Calculated properties

r2SCAN ΔSCF on r2SCAN+rVV10 geometries gives a surface In atom (bonded to 5 O, and to O of the adsorbate; 0.8 Å below the adsorbate-free surface's top heavy atom; one of 2 alike) beside intact adsorbed HCOOH on (111)-oriented bixbyite In₂O₃ with a bare surface (coverage = 0.56/nm2) (remark: its calibration, in a metal, may not carry over; at best metastable, as a reacted form is lower; a bond of the surface opens) an In 3d5/2 BE (vs. E_vac of the adsorbate-free surface, one-point calibration to experiment) of 449.09 eV.